formula & system & theory & remark & energy to desorb the etch product [eV] \\
\hline
CoCl$_2$(10-14) plus one CoCl$_2$ unit & reaction Co(CH3CN)2* + 2 Cl* → CoCl2(CH3CN)2(g) at the added Co atom (originally bonded to 4 Cl), 1.49 nm² cell & RPBE//r2SCAN+rVV10 & not checked against measurements; its electronic state is in doubt & -0.14 \\
(10-14) surface of MnCl$_2$ & reaction Mn(PF3)* + 2 Cl* → Mn vacancy + MnCl2(PF3)(g) at a top Mn atom (originally bonded to 5 Cl), 1.58 nm² cell & ωB97M-V//r2SCAN+rVV10 & not checked against measurements & 3.22 \\
CrF$_3$(01-12) at its fivefold site & reaction CrCl* + 2 F* → Cr vacancy + CrF2Cl(g) at a top Cr atom (originally bonded to 5 F), 1.27 nm² cell & RPBE//r2SCAN+rVV10 & not checked against measurements; a state may be metastable; includes a rearrangement of the surface & 2.87 \\
(111)-oriented bixbyite Sc$_2$O$_3$ with a clean surface & reaction Sc(CH3COO)3* + 3 H* (on O) → Sc vacancy holding 3 H + Sc(CH3COO)3(g) at a top Sc atom (originally bonded to 5 O), 1.67 nm² cell & rev-vdW-DF2//r2SCAN+rVV10 & not checked against measurements; a state may be metastable & 4.99 \\
NiCl$_2$(10-14) plus one NiCl$_2$ unit & reaction Ni(OCH3)2* → Ni(OCH3)2(g) at the added Ni atom (originally bonded to 4 Cl), 1.44 nm² cell & r2SCAN+rVV10 & not checked against measurements & 2.38 \\
MgCl2(10-14) & reaction Mg(CNCH3)* + 2 Cl* → Mg vacancy + MgCl2(CNCH3)(g) at a top Mg atom (originally bonded to 5 Cl), 1.56 nm² cell & r2SCAN+rVV10 & not checked against measurements & 3.16 \\
F-covered monoclinic HfO$_2$(-111), 18.3 F atoms/nm² & reaction Hf(CF3COO)3* + F* → Hf vacancy + HfF(CF3COO)3(g) at a top Hf atom (originally bonded to 6 F; already out on the surface, 6.3 Å from its lattice site), in a rebuilt form of the surface, 1.31 nm² cell & ωB97M-V//r2SCAN+rVV10 & not checked against measurements; includes a rearrangement of the surface; the surface has many rebuilt forms, and lower ones may exist; the surface is metastable, as it has a lower form & 4.21 \\
Cl-covered monoclinic HfO$_2$(-111), 9.2 Cl atoms/nm² & reaction Hf(CF3COO)4* → Hf vacancy + Hf(CF3COO)4(g) at a top Hf atom (originally bonded to 4 O and 3 Cl), 1.31 nm² cell & ωB97M-V//r2SCAN+rVV10 & not checked against measurements; includes the strain of a crowded layer; may include a rearrangement of the surface & 3.68 \\
GaF$_3$(01-12) at its fivefold site & reaction GaBr* + 2 F* → Ga vacancy + GaF2Br(g) at a top Ga atom (originally bonded to 5 F), 2.01 nm² cell & rev-vdW-DF2//r2SCAN+rVV10 & not checked against measurements; a state may be metastable & 3.44 \\
HfOF$_2$ in the amorphous phase & reaction Hf(NMe2)* + 3 F* → Hf vacancy + HfF3(NMe2)(g) at a top Hf atom (originally bonded to 6 F), 1.39 nm² cell & RPBE//r2SCAN+rVV10 & not checked against measurements; one site of one small amorphous model & 0.17 \\
fluorinated (111) surface of cubic bixbyite Y$_2$O$_3$, 3.1 F atoms/nm² & reaction Y(HCOO)2* + F* → Y vacancy + YF(HCOO)2(g) at a top Y atom (originally bonded to 3 O and 3 F), 1.94 nm² cell & r2SCAN+rVV10 & not checked against measurements; a state may be metastable & 7.80 \\
β-ZrF4(100) & reaction Zr(OH)3* + F* → Zr vacancy + ZrF(OH)3(g) at a top Zr atom (originally bonded to 6 F), 1.54 nm² cell & r2SCAN+rVV10 & not checked against measurements & 4.17 \\
bare hexagonal La2O3(0001) & reaction LaCl3(PMe3)* + 3 H* (on O) → La vacancy holding 3 H + LaCl3(PMe3)(g) at a top La atom (originally bonded to 6 O), 1.20 nm² cell & ωB97M-V//r2SCAN+rVV10 & not checked against measurements; a state may be metastable & 4.89 \\
fluorinated beta-Ga$_2$O$_3$(010), 11.6 F/nm² & reaction Ga(en)* + 3 F* → Ga vacancy + GaF3(en)(g) (en = ethylenediamine) at a top Ga atom (originally bonded to 3 F and 2 O), 1.37 nm² cell & rev-vdW-DF2//r2SCAN+rVV10 & not checked against measurements; the surface is metastable, as it has a lower form & 5.14 \\
ScF$_3$(100) at its fivefold site & reaction Sc(dmae)3* → Sc vacancy + Sc(dmae)3(g) (dmae = 2-dimethylaminoethoxide) at a top Sc atom (originally bonded to 5 F), 1.62 nm² cell & ωB97M-V//r2SCAN+rVV10 & not checked against measurements; crowded by its periodic images; includes a rearrangement of the surface; the vacancy's form may be peculiar to r2SCAN+rVV10 & 7.08 \\
fluorinated rutile SnO2(110), with 9.3 F per nm² & reaction Sn(tfac)3* + F* → Sn vacancy + SnF(tfac)3(g) (tfac = trifluoroacetylacetonate) at a top Sn atom (originally bonded to 5 O and 1 F), 1.29 nm² cell & HSE06-D3(BJ)//r2SCAN+rVV10 & not checked against measurements; a state may be metastable; crowded by its periodic images; sensitive to the slab's thickness & 3.23 \\